formula; space group; theory; result
Cu2AsSe2S; Cmc21; DFT-r2SCAN; volume 22.0 Å³/atom
Ni2In2Ga; Immm; DFT-r2SCAN; ΔEf -0.22 eV/atom